Calculated properties

When CdGa2GeO6 [C2/c] is calculated with vdW-DF2 (remark: doubtful), the hole mass (harmonic mean over directions) is 7.796 m_e. We ran GAM on AgInS2O8 [C2/m] (remark: doubtful) and found that its hole mass (harmonic mean over directions) is 3.219 m_e. We ran r2SCAN meta-GGA on monoclinic La4H11F [Cm] and found that its hole mass (harmonic mean over directions) is 0.511 m_e and its energy of mixing from LaF3 and LaH3 in the P63/mmc structure is 7.596 meV/atom. When Rb2TeBrCl3I2 [Cm] is calculated with AM05, the hole mass (harmonic mean over directions) is 1.315 m_e. When tetragonal Zr2N2O [I4/mmm] is calculated with DFT-LDA (remark: doubtful), the hole mass (harmonic mean over directions) is 0.732 m_e. When Bi5SbS4Te5 [Cm] is calculated with HISS+SOC (remark: doubtful: the gap is so narrow that the bands may be inverted), the hole mass (harmonic mean over directions) is 0.230 m_e. We ran r2SCAN meta-GGA on triclinic K2LiAgTiS4 [P1] (remark: doubtful) and found that its hole mass (harmonic mean over directions) is 2.870 m_e. When monoclinic Mg3Cd3SSe5 [Cm] is calculated with r2SCAN meta-GGA, the hole mass (harmonic mean over directions) is 0.486 m_e, the shear modulus (Hill average) is 16.51 GPa, the Young's modulus (Hill average) is 44.83 GPa, the energy of mixing from Cd6SSe5 and Mg6SSe5 in the P31m structure is 5.646 meV/atom, the Poisson's ratio (Hill average) is 0.358 and the longitudinal speed of sound in a polycrystal is 4.159 km/s. When triclinic ordered In0.25Al0.75Sb0.5As0.5 [P1] is calculated with GGA-PBEsol, the hole mass (harmonic mean over directions) is 0.139 m_e and the energy of mixing from InAl3Sb4 and InAl3As4 in the Cm structure is 29.75 meV/atom. When SnSi3O8 [P3m1] is calculated with r2SCAN meta-GGA, the hole mass (harmonic mean over directions) is 2.172 m_e. When tetragonal ordered ZnS0.8Se0.2 [I-4] is calculated with GGA-PBEsol, the hole mass (harmonic mean over directions) is 0.330 m_e. We ran TM on cubic CaHfIrGa [F-43m] and found that its hole mass (harmonic mean over directions) is 0.568 m_e. We ran HSEsol on orthorhombic perovskite potassium niobate (remark: doubtful) and found that its hole mass (harmonic mean over directions) is 1.516 m_e. When Zn4Si3GeO12 [P-1] is calculated with r2SCAN meta-GGA, the hole mass (harmonic mean over directions) is 2.182 m_e and the energy of mixing from ZnGeO3 and ZnSiO3 in the Pnma structure is 5.767 meV/atom. We ran rev-vdW-DF2 on monoclinic Ga6Te4SeS [Cm] and found that its hole mass (harmonic mean over directions) is 0.465 m_e. When rhombohedral SnZnSSe [R3m] is calculated with rSCAN, the hole mass (harmonic mean over directions) is 0.419 m_e. When Ba2AsH [P4/nmm] is calculated with mBEEF, the hole mass (harmonic mean over directions) is 0.509 m_e. When double perovskite Ca2CrSbO6 is calculated with GGA-PBEsol (remark: doubtful), the hole mass (harmonic mean over directions) is 2.443 m_e. When Tl2PdClBr3 [Amm2] is calculated with optB88-vdW, the hole mass (harmonic mean over directions) is 0.618 m_e. When cubic Pd5O8 [F-43m] is calculated with DFT-LDA (remark: doubtful: the gap is so narrow that the bands may be inverted), the hole mass (harmonic mean over directions) is 2.671 m_e. When monoclinic ordered W0.8Mo0.2S1.2Te0.8 [Cm] is calculated with r2SCAN+D3(BJ)-ATM, the hole mass (harmonic mean over directions) is 1.046 m_e. We ran r2SCAN meta-GGA on orthorhombic ordered CsPbI1.5Br1.5 [Pmc21] and found that its hole mass (harmonic mean over directions) is 1.218 m_e and its energy of mixing from CsPbBr3 and CsPbI3 in the Pnma structure is 12.31 meV/atom. When BaSnS3 [C2/m] is calculated with GGA-PBEsol, the hole mass (harmonic mean over directions) is 0.998 m_e and the median energy of the optical transitions is 5.427 eV. We ran r2SCAN meta-GGA on orthorhombic yttrium orthoaluminate [Pmc21] (remark: doubtful) and found that its hole mass (harmonic mean over directions) is 1.494 m_e. When SrCaAg4Ge2S8 [P222] is calculated with EV93, the hole mass (harmonic mean over directions) is 0.464 m_e and the median energy of the optical transitions is 5.806 eV. We ran r2SCAN+rVV10 on monoclinic As2OSeS [C2/m] and found that its hole mass (harmonic mean over directions) is 0.625 m_e. When orthorhombic CuAl2PSe2 [F222] is calculated with r2SCAN meta-GGA, the hole mass (harmonic mean over directions) is 0.550 m_e, the shear modulus (Hill average) is 36.43 GPa, the Young's modulus (Hill average) is 94.65 GPa, the Poisson's ratio (Hill average) is 0.299, the longitudinal speed of sound in a polycrystal is 5.638 km/s and the transverse speed of sound in a polycrystal is 3.018 km/s. When trigonal BaMnWO6 [P312] is calculated with TASK, the hole mass (harmonic mean over directions) is 1.993 m_e and the largest spin moment on one atom is 3.080 μB. We ran HSE06 hybrid DFT on trigonal Ca2TeCl2 [P-3m1] (remark: doubtful) and found that its hole mass (harmonic mean over directions) is 0.595 m_e. We ran DFT-LDA on ScOI [C2/m] and found that its hole mass (harmonic mean over directions) is 0.709 m_e. We ran rVV10 on In2Al5GaTe2Se2S4 [Cm] and found that its hole mass (harmonic mean over directions) is 0.298 m_e and its energy of mixing from In2Al5GaTe4S4 and In2Al5GaSe4S4 in the Cm structure is 0.022 meV/atom. We ran r2SCAN meta-GGA on Sr4Cd2Bi3Sb [Cm] and found that its hole mass (harmonic mean over directions) is 0.142 m_e and its energy of mixing from Sr2CdSb2 and Sr2CdBi2 in the Cmc21 structure is 0.877 meV/atom.